rhombohedral aluminum monotelluride (space group R3m, #160), under 1.5 GPa pressure; r2SCAN+D3(BJ); ΔV/V_0: -5.250 %
trigonal GaAl₅N₄P₂ (space group P3m1, #156), under 3 GPa pressure; r2SCAN; ΔV/V_0: -1.962 %
GdSnN (space group P4/nmm), at 1 GPa; PBEsol; ΔV/V_0: -1.999 %
trigonal BaMg₂N₂ (space group P-3m1, #164), under 12 GPa pressure; r2SCAN; ΔV/V_0: -9.836 %
SrBi2ZrO6 (space group R3), at 8 GPa; r2SCAN; ΔV/V_0: -8.746 %
tetragonal FeCuN (space group P4/nmm, #129), under 4 GPa pressure; r2SCAN; ΔV/V_0: -2.467 %
trigonal Hf₃ZrSe₈ (space group P-3m1, #164), under 1 GPa pressure; r2SCAN+rVV10; ΔV/V_0: -2.929 %
tetragonal CsMg₄PAs₂ (space group P4/mmm, #123), under 3 GPa pressure; r2SCAN; ΔV/V_0: -8.014 %